Au2Rh2Ge2Se5S3 [Cm] by WC (remark: doubtful: it includes the strain energy of another functional's geometry) => energy of mixing ΔE_mix (reference states: AuRhGeS4 and AuRhGeSe4, both in space group Imma) -1.800 meV atom⁻¹